First-principles data

Within r2SCAN, an Rh atom occupying an Ta site in amorphous TaN (site average) (remark: a learned potential made the glass) is found to have a Bader charge of Rh of 0.10 e, a Bader volume of Rh of 15.6 Å³, a magnetic moment of Rh of 0.0 μB and a distance from Rh to its nearest atom of 2.09 Å. A surface Rh atom (bonded to 9 Rh, and to C of the adsorbate; 0.1 Å above the adsorbate-free surface's top heavy atom; one of 5 alike) beside the adsorbed product of the step Ru(dmbd)(CO)3 → Ru(dmbd)(CO)2* + CO* (dmbd = 2,3-dimethylbutadiene) on bare Rh(111) (coverage 1.01 per nm²) was studied in r2SCAN on r2SCAN+rVV10 geometries (remark: the product may have lower forms), where its Bader charge of Rh (ground state) equals 0.04 e, its Bader charge of Rh (with the core hole, counting its charge) equals -0.08 e and its range of the initial-state Rh 3d5/2 shifts over the like atoms (highest less lowest) equals 0.32 eV. an extra Rh atom in amorphous HfSiO4 (charge 0, mean over cells' lowest sites) was studied in r2SCAN (remark: a learned potential made the glass), where its Bader charge of Rh equals 0.19 e and its net spin moment equals 1 μB. Within r2SCAN, an Rh atom occupying an Hf site in amorphous Hf41Si11N48 (site average) (remark: a learned potential made the glass) is found to have a Bader charge of Rh of -0.26 e, a Bader volume of Rh of 18.9 Å³, a magnetic moment of Rh of 0.0 μB and a distance from Rh to its nearest atom of 2.16 Å. Within r2SCAN, Rh on Nb's site in amorphous Ni60Nb40 (mean over sites) (remark: a learned potential made the glass) is found to have a Bader charge of Rh of -0.77 e, a Bader volume of Rh of 17.9 Å³, a magnetic moment of Rh of 0.0 μB and a distance from Rh to its nearest atom of 2.61 Å. Within r2SCAN+rVV10, one Rh atom on free-standing monolayer 1T-SnS2 with one S vacancy in the upper face (where it lands from above) is found to have a Bader charge of Rh of -0.08 e, a Hirshfeld moment of Rh of 0.38 μB, a net spin moment of 1 μB, a shortest Rh-S distance of 2.35 Å and a shortest Rh-Sn distance of 2.47 Å. Within r2SCAN, an Rh atom occupying an Ti site in amorphous Ti42Si8N50 (site average) (remark: a learned potential made the glass) is found to have a Bader charge of Rh of 0.07 e, a Bader volume of Rh of 16.8 Å³, a magnetic moment of Rh of 0.1 μB and a distance from Rh to its nearest atom of 2.05 Å. one Rh atom on free-standing monolayer 1H-MoTe2 with one Te vacancy in the upper face (where it lands from above) was studied in r2SCAN+rVV10, where its Bader charge of Rh equals -0.45 e, its Hirshfeld moment of Rh equals 0.41 μB, its net spin moment equals 1 μB, its shortest Rh-Mo distance equals 2.38 Å and its shortest Rh-Te distance equals 2.83 Å.